When the reaction NH2N(CH3)2(g) → NH2* + N(CH3)2* (dissociative adsorption; NH2 goes to the N atom and N(CH3)2 to the Al atom) at two top atoms that face each other across a trough (bare Al and bare N) on clean AlN(10-10) surface (1.23 nm² surface cell) is calculated with r2SCAN+rVV10 (remark: charges from the smooth valence density), the summed Bader charge of the atoms from the gas phase at the TS is -0.50 e and the q_Bader of the atoms that came from the gas, with the products adsorbed is -0.88 e.